Calculated properties

gaseous WCl5(NiPr2) (name: pentachloro(diisopropylamido)tungsten) was studied in G0W0@ωB97X-D3(BJ)//ωB97X-D3(BJ) (remark: not checked against measurements), where its vertical ionization energy from occupied level 25 (counted from the HOMO, degenerate levels as one) equals 24.1 eV, its vertical ionization energy from occupied level 26 (counted from the HOMO, degenerate levels as one) equals 24.3 eV, its vertical ionization energy from occupied level 27 (counted from the HOMO, degenerate levels as one) equals 24.6 eV, its vertical ionization energy from occupied level 28 (counted from the HOMO, degenerate levels as one) equals 25.1 eV, its vertical ionization energy from occupied level 29 (counted from the HOMO, degenerate levels as one) equals 25.6 eV and its vertical ionization energy from occupied level 30 (counted from the HOMO, degenerate levels as one) equals 28.5 eV.

Within G0W0@ωB97X-D3(BJ)//ωB97X-D3(BJ), gaseous WCl5(NHtBu) (name: (tert-butylamido)pentachlorotungsten) (remark: not checked against measurements) is found to have a vertical ionization energy from occupied level 25 (counted from the HOMO, degenerate levels as one) of 24.6 eV, a vertical ionization energy from occupied level 26 (counted from the HOMO, degenerate levels as one) of 25.0 eV, a vertical ionization energy from occupied level 27 (counted from the HOMO, degenerate levels as one) of 25.5 eV and a vertical ionization energy from occupied level 28 (counted from the HOMO, degenerate levels as one) of 28.4 eV.